Calculated properties

According to RPBE, a Ge substitutional on Si in titanium disilicide (Fddd) (a < b < c axis setting) (remark: not checked against measurements) has a relative formation energy of Ge (most stable site = 0) under extreme Ti-rich conditions, at which a native defect forms at no energy cost of 0.00 eV, a relative formation energy of Ge (most stable site = 0) under extreme Si-rich conditions, at which a native defect forms at no energy cost of 0.14 eV and a ΔE$_{f}$ relative to the most stable Ge site (midpoint chemical potentials) of 0.00 eV. At the RPBE level, interstitial Ge in NiSi2 (Fm-3m) (remark: not checked against measurements; the real crystal may never be dilute in its defects) shows a relative formation energy of Ge (most stable site = 0) under extreme Ni-rich conditions, at which a native defect forms at no energy cost of 4.14 eV, a relative formation energy of Ge (most stable site = 0) under extreme Si-rich conditions, at which a native defect forms at no energy cost of 3.48 eV and a ΔE$_{f}$ relative to the most stable Ge site (midpoint chemical potentials) of 3.81 eV. According to DFT (PBEsol), a Ge substitutional on Ru in ruthenium aluminide (Pm$\bar{3}$m) (remark: not checked against measurements) has a relative formation energy of Ge (most stable site = 0) under extreme Ru-rich conditions, at which a native defect forms at no energy cost of 2.60 eV, a relative formation energy of Ge (most stable site = 0) under extreme Al-rich conditions, at which a native defect forms at no energy cost of 0.33 eV and a ΔE$_{f}$ relative to the most stable Ge site (midpoint chemical potentials) of 1.46 eV. According to DFT (PBEsol), Ge on Zr's site in ZrSi2 (Cmcm) (remark: not checked against measurements) has a relative formation energy of Ge (most stable site = 0) under extreme Zr-rich conditions, at which a native defect forms at no energy cost of 5.41 eV, a relative formation energy of Ge (most stable site = 0) under extreme Si-rich conditions, at which a native defect forms at no energy cost of 0.00 eV and a ΔE$_{f}$ relative to the most stable Ge site (midpoint chemical potentials) of 2.67 eV. At the r2SCAN meta-GGA level, a Ge substitutional on Si in nickel monosilicide (Pnma) (remark: not checked against measurements) shows a relative formation energy of Ge (most stable site = 0) under extreme Ni-rich conditions, at which a native defect forms at no energy cost of 0.00 eV, a relative formation energy of Ge (most stable site = 0) under extreme Si-rich conditions, at which a native defect forms at no energy cost of 0.00 eV and a ΔE$_{f}$ relative to the most stable Ge site (midpoint chemical potentials) of 0.00 eV.